Computed values

1. magnesium metaborate (C2/c): DFT-HSE06 calculated band gap 8.81 eV